* Lu,Nb-codoped polar orthorhombic HfO2 (Pca2₁) with 3.12% Lu and 3.12% Nb on the cation sites, cell relaxed to zero stress, single Hf30LuNbO64 SQS, all units switched together via the tetragonal structure: r²SCAN (remark: the same calculation in r2SCAN+rVV10 missed its lab check; real films switch at far lower fields) intrinsic coercive field from the path's steepest slope (forward) 17.7 MV/cm, intrinsic coercive field from the path's steepest slope (backward) 17.1 MV/cm
* the gas-phase dissociation CrO2Me2 → Cr(O)Me2 + O: ωB97M-V//ωB97X-D3(BJ) (remark: not checked against measurements; unsure, as CCSD(T) disagrees; the double hybrid and the other functionals disagree) bond dissociation energy at 0 K 4.61 eV
* gaseous SnHCl3⁺, doublet, cation of: trichlorohydridotin: ωB97X-D3(BJ) lowest Hirshfeld spin population on one Cl atom 0.00, highest Hirshfeld spin population on one Cl atom 0.50
* Al(CH3)3/Cu(111): rev-vdW-DF2 shortest bond from adsorbate Al to surface Cu 2.71 Å, longest Al-C bond length within the adsorbate 2.01 Å